- CaNd2Os3Si9 in Fmm2, (310) surface: DFT-r2SCAN surface energy 1.41 J/m2
- HfNb9C2P7SBr in R3m, (0001) surface: r2SCAN+D4 surface energy 0.25 J/m2
- RaSn2Se5 in Pbam, (121) surface: r2SCAN+rVV10 surface energy 0.39 J/m2
- tetragonal Mg1 Pd1 Se2(001) slab in P4₂/mmc: DFT-r2SCAN surface energy 0.61 J/m2